Calculated properties

cubic strontium chloride / BSE on r2SCAN / chlorine K-edge XANES linear dichroic signal: 0.00 Mb / redshift of the first chlorine K-edge peak from the conduction band onset by the Bethe-Salpeter equation: -0.2 eV
Ca3Al2GeAs(112) surface in No. 44 / r2SCAN / surface formation energy: 0.63 J/m2
Sc5Si3 in P63/mcm / r2SCAN / Ep,mid/Ep,max of the three principal plasma energies: 1 / α_sol (flat surface): 49 % / T_vis (daylight, 10 nm thick film): 24 % / −ε′/ε″ (633 nm): 0.00 / reflectance R at λ = 633 nm: 51 % / absolute reflectance anisotropy between polarizations at 633 nm: 1 points
CeMg4Rh2 intermetallic in No. 136 / r2SCAN / bulk modulus B0: 56 GPa